Calculated properties

HSE predicts that Zn₁₀Be₃Te₁₃ (R3, rhombohedral) has a calculated band gap of 2.74 eV.